Q: What does DFT-PBEsol give for Sn_3/(2×1)-O/Mo(110) (θ_O = 0.5 ML, O at 3-fold hollow sites) (lowest form found, unreacted with the surface) (remark: the same calculation in r2SCAN+rVV10 missed its lab check)?
A: The binding energy per atom against isolated adatoms (positive if bound) is 0.00 eV and the energy to detach one atom as an isolated adatom is -0.04 eV.

Q: What does HSE06-D3(BJ)//r2SCAN+rVV10 give for a neutral C atom on As's site in clean β2(2×4)-reconstructed InAs(001) (2.96 nm² cell) (remark: r2SCAN+rVV10 missed its lab check; a carrier lies partly on the slab's underside; its electronic state is in doubt; may include the trapping of the dopant's carrier)?
A: The segregation energy from the seventh atomic layer to the top atomic layer (negative if favourable) is -0.31 eV, the segregation energy from the seventh atomic layer to the third atomic layer (a fourfold site) (negative if favourable) is -0.47 eV, the segregation energy from the seventh atomic layer to the third atomic layer (a threefold site next to one anion) (negative if favourable) is -0.25 eV and the segregation energy from the seventh atomic layer to the fifth atomic layer (negative if favourable) is -0.29 eV.

Q: What does DFT-PBEsol give for the band of the O-H stretch of weakly hydrogen-bonded OH bonded to Si (the 3rd highest in wavenumber of 3 such; one mode per cell) at the reacting site after the step Hf-O-H* + HfCl4 → Hf-O-HfCl3* + HCl (earlier: HfCl4 binds at O-H and loses Cl as HCl, then H2O replaces the grafted group's Cl with OH, releasing HCl (three times)) on α-cristobalite SiO2(101) with 4.9 single silanols per nm² (1.6 nm² cell) (remark: not checked against measurements; the product may have lower forms)?
A: The infrared intensity (per cell, field normal to the surface) is 310 km/mol.

Q: What does harmonic transition-state theory on RPBE//rev-vdW-DF2 give for *SiHCl → *SiCl + *H over Rh(100) (remark: the saddle is mainly another motion than the bond's breaking)?
A: The log10 of the forward rate constant in s⁻¹ (200 °C) is 12.1, the log10 of the forward rate constant in s⁻¹ (300 °C) is 12.2, the log10 of the forward rate constant in s⁻¹ (400 °C) is 12.3 and the log10 of the backward rate constant in s⁻¹ (300 °C, per site at unit coverages) is -0.8.